Calculated properties

Within DFT (PBEsol), a (110)-oriented surface of tetragonal Mn4FePtNi4 in No. 83 (film thickness 18.8 Å) is found to have a mean NN distance of 2.456 Å, a slab thickness d between the centres of the outermost atoms of 17.98 Å and a minimum interatomic distance of 2.334 Å.
Sb_Te (site 2 of 4) in rhombohedral HgZn5Te6 in No. 146 (1 of 12 replaced) was studied in vdW-DF-cx (remark: doubtful: it includes the strain energy of another functional's geometry), where its ΔE_sub equals 1.3 eV.
Within DFT (LDA), a (010)-oriented surface of orthorhombic Pb4SnSe2Te3 in No. 44 (film thickness 12.6 Å) (remark: doubtful: it includes the strain energy of another functional's geometry) is found to have a surface energy γ of 0.2 J/m^2.
orthorhombic ordered In0.75Al0.25Sb in No. 42 was studied in SevenNet-l3i5+D3(BJ) (machine-learned potential), where its atomic volume equals 33 A^3/atom.
Within hybrid DFT (HSE06), a (110)-oriented surface of tetragonal Y5Pd4In in No. 123 (film thickness 9.9 Å) (remark: doubtful) is found to have a near-Fermi-level density of states (DOS, window half-width ≈ 0.2 eV) of 0.561 states/eV per atom.
Zr3InC in C2/m was studied in DFT (PBEsol), where its Θ_D (elastic) equals 375.7 K.
Within DFT (r2SCAN), tetragonal Ba2TiRuO6 in No. 123 is found to have a near-Fermi-level density of states (DOS, window half-width ≈ 0.4 eV) of 0.171 states/eV per atom, a near-E_F spin polarization of -51.64 % and a highest spin moment of any atom of 1.229 μ_B.
Within DFT (LDA), HfSn2SiO8 in Immm is found to have a theoretical largest gap near E_F of 2.072 eV and a theoretical E_LUMO − E_HOMO of 2.072 eV.
Within hybrid DFT (HSE06), Zr_In in D019 Ti3In (16.7% Zr-doped) is found to have a near-Fermi-level density of states (DOS, window half-width ≈ 0.4 eV) of 0.653 states/eV per atom.
tetragonal Hf2IrRhCo2Ga2 in No. 115 was studied in PET-OMat-S (machine-learned potential), where its HfRhCoGa–HfIrCoGa mixing energy (F-43m endmembers as reference) equals -0.728 meV per atom.
Within DFT (r2SCAN), Vac_H^{0} in cubic Mg2FeH6 (magnesium iron hydride) in No. 225 (pure-element reservoirs, 36-atom supercell) is found to have an E_form of 1.4 eV.
tetragonal ordered Cd0.25Zn0.75Se in No. 121 was studied in PET-OMat-S (machine-learned potential), where its ΔH_f equals -0.7 eV per atom.
Within r2SCAN+rVV10, Zn substituting for Ga in MnGa2SbO8 in Cmmm (1 in 4) is found to have a near-Fermi-level density of states (DOS, window half-width ≈ 0.4 eV) of 0.369 states/eV per atom, a near-E_F spin polarization of 69.32 %, a total spin moment per cell of 3.018 μ_B and a highest spin moment of any atom of 2.362 μ_B.
The (10-10) surface of Nb2C in P-3m1 (13.5 Å film) was studied in DFT (PBEsol), where its near-Fermi-level density of states (DOS, window half-width ≈ 0.2 eV) equals 0.658 states/eV per atom.
The (101) surface of Sr4IrAu in P4/mmm (12.7 Å film) was studied in DFT (LDA), where its near-Fermi-level density of states (DOS, window half-width ≈ 0.2 eV) equals 0.423 states/eV per atom.
Within hybrid DFT (HSE06), H_i^{0} in triclinic ScAgH4Cr2O10 in No. 2 (36-site supercell) (remark: doubtful) is found to have a theoretical largest gap near E_F of 2.605 eV.